Relaxed structures from a DFT study of S on O's site next to S on O's site in HfO2 (P21/c); on the O site with 3 Hf at a mean 2.08 Å and the O site with 3 Hf at a mean 2.08 Å

They can include metastable forms, forms that only their symmetry keeps from distorting, and reference structures, such as a clean host or a free molecule. Many lattices were held, and may come from another functional. Learned potentials proposed many of the starting structures, and made any amorphous part.

A supercell with the defect (48 Hf, 94 O and 2 S atoms, charge +1, net moment 1 μB), relaxed in HSE06:
144
Lattice="-4.2489 10.3633 -5.2169 4.2489 10.3633 5.2169 11.0918 -5.1816 -5.2374" pbc="T T T"
Hf 7.752 5.393 -8.968
O 6.159 6.498 -7.948
O 6.653 3.851 -7.751
O 6.647 9.014 -7.721
O 8.451 0.858 -7.046
O 3.371 6.021 -7.014
O 8.455 5.989 -7.043
O 8.436 11.189 -7.017
Hf 5.101 4.964 -6.762
Hf 5.084 10.144 -6.74
Hf 7.301 2.397 -6.34
Hf 2.226 7.51 -6.296
Hf 7.294 7.524 -6.327
O 9.05 3.44 -6.081
O 9.022 8.577 -6.064
O 9.036 -1.739 -6.048
O 3.923 3.436 -6.042
O 3.941 8.603 -6.046
O 5.756 1.27 -5.36
O 10.851 6.422 -5.358
O 10.799 -3.925 -5.332
O 10.839 1.252 -5.35
O 0.643 6.395 -5.296
O 5.734 6.429 -5.334
O 10.735 11.531 -5.32
O 5.725 11.616 -5.332
O 0.736 11.674 -5.329
O 6.231 3.933 -5.13
O 1.172 9.131 -5.113
O 6.226 9.105 -5.113
O 8.068 1.757 -4.446
O 2.929 6.913 -4.394
O 8.037 6.906 -4.421
O 2.969 12.129 -4.386
O 8.002 12.107 -4.401
O -2.299 12.261 -4.263
Hf 4.656 2.832 -4.168
Hf 9.782 2.826 -4.164
Hf 9.761 7.98 -4.154
Hf 9.747 -2.399 -4.128
Hf -0.453 7.932 -4.094
Hf 4.668 7.98 -4.139
Hf -0.479 13.157 -4.139
Hf 4.692 13.172 -4.118
Hf 9.719 13.17 -4.128
Hf 6.953 0.225 -3.79
Hf 11.961 0.23 -3.69
Hf 1.766 5.381 -3.685
Hf 6.88 5.395 -3.697
Hf 11.986 5.399 -3.718
Hf 1.801 10.598 -3.68
Hf 6.871 10.565 -3.691
Hf 11.968 10.559 -3.715
Hf 6.861 15.767 -3.697
O 8.654 -0.814 -3.461
O -1.606 9.5 -3.498
O 8.605 4.324 -3.435
O 3.507 4.352 -3.437
O 3.512 9.513 -3.433
O 8.606 9.51 -3.441
O 3.495 14.704 -3.434
O 8.584 14.687 -3.426
O 5.406 1.403 -2.775
O 10.402 1.353 -2.726
O 0.175 6.518 -2.715
O 5.306 6.512 -2.714
O 10.418 6.523 -2.737
O 0.188 11.673 -2.745
O 5.314 11.692 -2.712
O 10.409 11.705 -2.735
O 5.311 16.856 -2.712
O 5.98 -1.378 -2.577
O 0.645 3.878 -2.485
O 5.796 3.868 -2.506
O 10.911 3.854 -2.52
O 0.678 9.009 -2.515
O 5.797 9.011 -2.501
O 10.906 9.027 -2.53
O 0.639 14.156 -2.527
O 5.78 14.199 -2.486
O 7.564 0.82 -1.784
O 2.472 6.01 -1.775
O 7.609 6.019 -1.792
O 12.725 6.042 -1.818
O 2.492 11.198 -1.788
O 7.593 11.198 -1.765
O 2.341 16.23 -1.725
Hf 4.715 -0.1 -1.588
Hf -0.938 4.986 -1.531
Hf 4.221 4.966 -1.534
Hf 9.364 4.991 -1.545
Hf -0.889 10.148 -1.549
Hf 4.232 10.139 -1.536
Hf 9.332 10.143 -1.533
Hf -0.946 15.259 -1.549
Hf 4.187 15.305 -1.522
S 3.307 18.619 -1.413
S 2.363 0.248 -1.233
Hf 11.541 2.375 -1.095
Hf 6.524 2.46 -1.075
Hf 6.452 7.542 -1.086
Hf 1.318 7.557 -1.079
Hf 11.552 7.565 -1.1
Hf 1.324 12.728 -1.081
Hf 6.434 12.74 -1.072
Hf 1.051 17.791 -1.11
Hf 1.212 2.511 -1.003
O 3.059 3.357 -0.873
O 13.275 3.43 -0.849
O 8.225 3.462 -0.812
O 3.06 8.614 -0.829
O 8.194 8.577 -0.848
O 3.081 13.748 -0.827
O 4.867 6.437 -0.108
O 9.985 6.449 -0.117
O 4.885 11.591 -0.11
O 0.212 3.943 0.119
O 5.346 3.943 0.091
O 10.492 3.939 0.105
O 0.247 9.11 0.095
O 5.377 9.099 0.096
O 10.495 9.119 0.06
O 0.241 14.26 0.095
O 5.347 14.275 0.119
O 0.191 19.408 0.096
O 2.019 6.938 0.827
O 12.27 6.928 0.813
O 2.063 12.101 0.82
O 2.01 17.304 0.79
O 7.152 6.946 0.859
O 7.131 12.166 0.888
Hf 3.759 7.971 1.054
Hf 8.895 8.009 1.08
Hf 3.795 13.15 1.087
Hf 6.063 10.521 1.449
Hf 6 5.374 1.53
O 7.95 9.752 1.588
O 2.619 4.359 1.75
O 2.614 9.532 1.766
O 2.618 14.692 1.778
O 4.359 6.451 2.489
O 4.542 11.713 2.515
O 4.819 8.919 2.66
Hf 3.346 10.142 3.666
